Calculated properties

Compound  Symmetry  System  Method  Remark  Result
amorphous SiO2 between TiN(001) electrodes with 1.7 more O per nm²  -  Ti atom (bonded to 1 O at 1.92 Å and 4 N at 1.99 to 2.33 Å; 2.3 Å from the defect's centre; 0.3 Å outside the electrode's outer plane) at an N vacancy (in the electrode's outer plane) in a stack  DFT (r2SCAN)  one small model of the interface  ground-state net Bader charge on the titanium atom 1.85 e
a-SiOₓ (x = 1.75, Si40O70 model)  -  one triplet O2 molecule, at one cell's bottleneck, in a ring of 8 Si and 8 O atoms, centred 2.3 Å from the nearest atom of the undisturbed glass, closest contact O to O 2.65 Å, at the transition state  r²SCAN+rVV10  the glass is a bond-switching model; the search can miss sites where the gas takes an electron or reacts  total Bader charge of the molecule -0.02 e; ratio of the molecule's spin magnetic moment to its gas-phase value 0.99; bond distance within the molecule 1.223 Å; maximum host-atom displacement 0.32 Å; glass-network distortion energy ΔE_dist 0.12 eV
complexation reaction [WO4]²⁻ + C9H7NO = [WO3(C9H6NO)(OH)]²⁻ in water  -  ligand, in any protonation state: 8-hydroxyquinolinate  r²SCAN-D4/SMD//B3LYP-D4 with no outer waters  not checked against measurements, and ωB97M-V/SMD's mean absolute error on binding constants is 9.3 log units  log K at 25 °C -1.0
cubic InP  #216  In vacancy at the In-core Lomer dislocation, Burgers vector 1/2⟨110⟩, line along ⟨110⟩, glide plane (001), core structure: 5/7 ring, one defect per 16.7 Å of line  DFT (r2SCAN)  the crystal between the cell's cores is strongly sheared; a neighbour fills the vacancy at the core or in the bulk  distance of the lowest-energy site from the dislocation core centre, charge state +1 6.3 Å
a rearranged form of bare monoclinic ZrO2(001), after replacing 2.8 O per nm² by 2 F each  -  1.07 nm² cell  r²SCAN+rVV10  from a provisional projection  F-Zr ICOHP (avg.), added F attached to 2 Zr -3.56 eV; average covalent bond order ICOBI between F and Zr for newly added F bonded to 2 Zr 0.39
organosilicate glass (SiCOH) with 25% of the bridging O atoms replaced by CH2 (Si32C16O48H32 supercell)  -  reaction Si-C + H2S → Si-SH + H-C of one molecule with one Si-C bond, single typical site: bond length 1.85 Å, Si under attack with 2 O and 2 C neighbors, departing C with 2 H and 2 Si neighbors and angles to the bond of 110°, 110° and 111°  transition-state theory on r²SCAN+rVV10  not checked against measurements; the glass is a bond-switching model; no tunnelling or back reaction  common logarithm of the preexponential factor A in s⁻¹ (T = 900 °C, zero-point contribution included) 11.6
Rh(CH2CHCH2)(CO)2* scission to Rh(CH2CCH2)(CO)2* + H* on Si-terminated RhSi (011) (MnP structure type, axis convention b < a < c) precovered by 7.6 I nm⁻²  -  cell cross-section 1.58 nm^2  optB88-vdW//rev-vdW-DF2  the same calculation in rev-vdW-DF2 missed its lab check on clean surfaces' barriers; it binds differently on the clean surface  transition-state destabilization relative to the clean surface, both energies referenced to the gas (positive = less stable) 3.26 eV
Cl-modified Ru(0001) (1.3 Cl nm⁻² added to the bare surface)  -  recoil ejection of RuCl from the surface, kick along the outward normal to the group fragment of 1 Ru and 1 Cl as a whole with ligands that it shared with its neighbours, which has 9 Ru-Ru and 2 Cl-Ru bonds to the surface and whose Ru lies 1.95 Å below the highest atom, 0.76 nm² cell at 0 K, one trajectory after a recoil of 8.844 eV  r²SCAN molecular dynamics  -  magnetic moment within the fragment of 1 Ru and 1 Cl's atomic spheres (at 169.09 fs) 3.20 μB; magnetic moment within the fragment of 1 Ru and 1 Cl's atomic spheres (at 245 fs) 3.00 μB
wurtzite InN  -  Si substitutional on N, each chemical potential set to the energy per atom of the pure element  hybrid DFT (HSE06)  an unsure finite-size correction; not checked against measurements  E_form (E_F at midgap) 0.30 eV; favored charge state for the Fermi level at the gap center 4 e; E_f(q = +4, E_F = E_VBM) -1.06 eV; E_f(q = +3, E_F = E_VBM) -0.43 eV
polar orthorhombic (Pca21) HfO2 with Se on 1.56% of the anion sites  -  stress-free, Hf32O63Se cell  r²SCAN+rVV10  -  average Bader charge per Hf atom 2.72 e; average Bader charge per O atom -1.36 e; average Bader charge per Se atom -1.03 e
In-Ga-Zn oxide (amorphous, 1:2:1 metal atomic ratio)  -  O atom (bonded to 1 In, 1 Ga and 1 Zn at 1.84 to 2.14 Å), sample 7, generated by quenching, no defect introduced  HSE06 on r²SCAN geometries  such values missed their lab check; a learned potential made the glass  NQCC C_Q for ¹⁷O 4.84 MHz
an O vacancy with added H and F near the interface of amorphous HfO2 on amorphous SiO2  -  0.3 Å into the amorphous HfO2 from interface 1  DFT (r2SCAN)  one site in one model; a metastable level in HSE06; the glass itself may hold the carrier; the same calculation in HSE06 missed its lab check  E(+2/+1) − E_V, with E_V of amorphous HfO2 3.85 eV; E(+1/0) − E_V, with E_V of amorphous HfO2 0.37 eV
trisilylamine adsorbed on bare β-Si3N4(0001)  -  adsorbed as the whole molecule, 0.67 per square nanometre  r²SCAN+rVV10  not checked against measurements; the surface is metastable, as it has a lower form; at best metastable, as a reacted form is lower in r2SCAN+rVV10  adsorbate binding energy E_b (more negative = stronger binding) -2.67 eV
reaction Ni(iPr-dad)2* → Ni(iPr-dad)* + iPr-dad* on Ni(111)  -  iPr-dad: 1,4-diisopropyl-1,4-diazabutadiene  RPBE//rev-vdW-DF2  the barrier may be far too high, as the path may not begin at the reactant's lowest pose; DFT didn't follow the whole path  TS energy vs. gas-phase reactant 2.36 eV
reaction Ti(CH3CH(CH3)O)4* → Ti(CH3CH(CH3)O)3(CH3C(CH3)O)* + H* on Si/Ti-terminated Ti5Si3(0001)  -  -  r²SCAN+rVV10//rev-vdW-DF2  the same calculation in rev-vdW-DF2 missed its lab check; run without spin, with rev-vdW-DF2's change with spin added; the program warned about an electronic state  activation energy from the adsorbed reactant 0.69 eV; TS energy vs. gas-phase reactant -3.39 eV
bare WC(0001), ending in W  -  ordered monolayer of the thiol C10H5F17S (R-SH → RS* + ½ H2, R = 1H,1H,2H,2H-perfluorodecyl), 1-molecule cell, 2.28 molecules/nm²  optB88-vdW on rev-vdW-DF2 geometries  not checked against measurements  ΔE_rxn per molecule (vs uncoated surface + gas, negative if favourable) -3.61 eV
In-Ga-Zn oxide (amorphous, 5:1:6 metal atomic ratio)  -  O atom (bonded to 1 In and 3 Zn at 1.96 to 2.14 Å), sample 7, generated by quenching, no defect introduced  HSE06 on r²SCAN geometries  such values missed their lab check; a learned potential made the glass  NQCC C_Q for ¹⁷O 2.72 MHz
cubic zinc-blende ZnO with 25% of the cations substituted by Li and 25% by Ga  -  zero pressure, one Zn24Li12Ga12O48 SQS  DFT (PBEsol)  not checked against measurements  lattice parameter a 4.492 Å
HfS2, P-3m1 phase, with 2.08% of S replaced by As (6.2 × 10^20 cm^-3)  -  bulk layered compound, periodic impurities in the neutral charge state, lattice vectors from r2SCAN+rVV10 before doping, SOC off  LAK on r²SCAN+rVV10 geometries  not checked against measurements; the valence band edge is ill-defined  shift of the lowest minority-spin VBM-derived level upon doping -0.135 eV; spectral weight of the lowest sublevel of the split VB edge for minority spin 54 %; doping-induced energy shift of the second-lowest VBM sublevel, minority spin 0.062 eV; minority-spin spectral weight of the second-lowest level of the split valence band edge 21 %; minority-spin ΔE of the third-lowest split VBM level relative to the undoped VBM 0.964 eV; percentage spectral weight of the third-lowest split VBM level, minority spin 17 %
conversion of S(O)2(OH)(OOH) and GeH3(GeH3) to H2SO4 and GeH2(OH)(GeH3) in an aqueous medium  -  undissociated species, c = 1 mol/L, pure H2O as implicit solvent only  DLPNO-CCSD(T)/CBS//B3LYP-D4 plus ωB97M-V/SMD solvation  checked against only a few measurements  G(products) − G(reactants) at 25 °C -382.8 kJ mol⁻¹
θ-Al2O3  -  defect pair of a Si substitutional on Al and a Si substitutional on Al, charge +1, spin 1/2, on the Al site with 4 O at a mean 1.77 Å and the Al site with 4 O at a mean 1.77 Å, about Cs symmetry, nucleus: Al with 6 O at 1.86 to 2.06 Å, 3.43 Å from the atom with the most spin, mean of 2 alike  DD-PBE0 on HSE06 geometries  this charge is never the stable one  quadrupole coupling constant C_Q(²⁷Al) 3.76 MHz; net unpaired spin inside the atomic Voronoi polyhedron 0.006 electrons
the reaction AlH(CH3)2* → AlH(CH3)* + CH3* on Al/Rh-terminated RhAl(110) precovered with 7.9 CH3 per nm²  -  1.01 nm² cell  harmonic transition-state theory on rev-vdW-DF2  this method missed its lab check on clean surfaces' barriers; the surface itself rearranges; the layer rearranges into a higher form than its reference, and a lower one may exist  lg(k_fwd/s⁻¹) at 200 °C -3.7; lg(k_fwd/s⁻¹) at 300 °C -1.3; lg(k_fwd/s⁻¹) at 400 °C 0.4; log10(k_rev/s⁻¹) at 300 °C, per site at unit coverages 3.1; log10 of the reactive uptake coefficient at 300 °C, excluding site blocking by the layer -14.2
interstitial H near the interface of SiO2 on relaxed Si0.25Ge0.75(001)  -  8.7 Å from interface 1 toward the Si0.25Ge0.75 bulk, bonded to 1 Ge and 1 Si when q = +1, to 1 Si when q = -1  hybrid DFT (HSE06)  one site in one model; its depth differs with its charge; this method missed its lab check  E(+1/-1) − E_V, with E_V of Si0.25Ge0.75 0.42 eV; (+1/-1) charge transition level below the CBM of Si0.25Ge0.75 0.41 eV; E(+1/-1) − E_V, with E_V of amorphous SiO2 4.79 eV; trap level (+1/-1) below E_C of a-SiO2 2.68 eV
CCH2CCHCHCC on Ir(100)  -  -  rev-vdW-DF2  -  q_ads (Bader) -0.88 e; adsorption-induced work function change at a coverage of one adsorbate per 1.19 nm² -0.85 eV; upper end of the adsorbate's harmonic vibrational spectrum 3038 cm^-1
gaseous Ru(dmbd)(CO)3  -  name: tricarbonyl(2,3-dimethylbutadiene)ruthenium  G0W0@ωB97X-D3(BJ)//ωB97X-D3(BJ)  not checked against measurements  ionization energy of occupied level 19, counted from the highest, degenerate levels grouped 20.2 eV; ionization energy of occupied level 20, counted from the highest, degenerate levels grouped 21.7 eV; ionization energy of occupied level 21, counted from the highest, degenerate levels grouped 22.9 eV; ionization energy of occupied level 22, counted from the highest, degenerate levels grouped 24.1 eV; ionization energy of occupied level 23, counted from the highest, degenerate levels grouped 26.3 eV; ionization energy of occupied level 24, counted from the highest, degenerate levels grouped 34.5 eV
free-standing TiO2(001) (α-PbO2-type parent phase, Pbcn, No. 60, thickness of 6 cation layers)  -  planes indexed in a 4.5 × 5.5 × 4.9 Å lattice, (2×1) surface mesh, loading of 5 H2O/50 Å² on each face  one-shot HSE06 on r²SCAN+rVV10 orbitals and geometries  not checked against measurements; some molecules are loosely bound and turn easily; sensitive to the arrangement of H  ionization potential change ΔI compared with the bare slab (bulk valence band top to vacuum level, both faces averaged) -0.75 eV
hexafluoroacetylacetone (enol) adsorbed on aminated monoclinic HfO2(001), with 3.8 bridging NH2 and 3.8 bridging OH per nm²  -  adsorbed as the whole molecule, 0.95 per square nanometre  RPBE-D3//r²SCAN+rVV10  not checked against measurements; the surface is metastable, as it has a lower form; at best metastable, as a reacted form is lower in r2SCAN+rVV10; a bond of the surface opens  adsorbate binding energy E_b (more negative = stronger binding) -0.74 eV
β-Ga2O3  #12  Ir substitutional on Ga, oct. Ga site, uncharged, defect conc. 1E20/cm³  r²SCAN + T-matrix and Boltzmann transport  this method missed its lab check  mean rate of pure mass-difference scattering of phonons by defects at 1.5 THz 2.0 ns⁻¹; mean rate of pure mass-difference scattering of phonons by defects at 2 THz 12 ns⁻¹; mean rate of pure mass-difference scattering of phonons by defects at 3 THz 90 ns⁻¹; mean rate of pure mass-difference scattering of phonons by defects at 4 THz 53 ns⁻¹; mean rate of pure mass-difference scattering of phonons by defects at 6 THz 27 ns⁻¹
Pd at the Ru(0001)/O-terminated α-quartz SiO2(0001) coincidence interface  -  solute in place of Ru, 0.7 Å away from the interface plane, areal density one solute per 0.82 nm², 13:4 cell matching, rotation angle 13.9°, SiO2 in-plane strains of -0.9% and -0.9%  DFT (r2SCAN)  not checked against measurements; an idealized interface, with no sites tried inside the SiO2  solute segregation energy, referenced to a substitutional site in bulk Ru (negative values favour segregation) -0.56 eV
first transition state in the aqueous oxidation of the Si-Si bond of SiH(OH)-SiH2 in the ring SiH(OH)(SiH2)5 (a cluster model of amorphous silicon) by peracetic acid  -  3 further explicit waters, etchant at 1 mol/L, multistep oxidation; at this point: Si-O forms and 2 H transfers  B3LYP-D4/C-PCM  -  length of the Si–Si bond to the leaving group 2.375 Å; unsigned wavenumber of the imaginary mode 571 cm^-1; forming Si–O bond distance 2.016 Å; forming bond–leaving group bond angle 80 deg
In-Ga-Zn oxide (amorphous, 2:3:1 metal atomic ratio)  -  O atom (bonded to 2 Ga and 1 Zn; 3.09 Å from the defect) at an O vacancy (charge +2; the missing O was bonded to 3 In; nearest metals In at 2.2 Å, In at 2.4 Å, In at 2.7 Å, Ga at 2.8 Å and Zn at 3.3 Å)  DFT (r2SCAN)  not checked against measurements; a learned potential made the glass; without the cell's charged background, about 0.2 eV higher per unit of positive charge; with the core hole its sign may differ  ΔE_B(O 1s, initial state) with respect to the pristine-film O average 0.09 eV; O 1s BE shift (initial state only, same atom, defective minus pristine) 0.61 eV
magnesium and silicon co-doped AlN, hexagonal BN-like polymorph with planarity enforced, 8.33% and 8.33% of cation sites respectively  -  in-plane cell vectors of the wurtzite phase's (0001) plane scaled by -3% biaxial strain, one special quasi-random Al40Mg4Si4N48 cell  r²SCAN+rVV10  -  average Bader charge per Al atom 2.52 e; average Bader charge per Mg atom 1.69 e; average Bader charge per Si atom 3.19 e; average Bader charge per N atom -2.51 e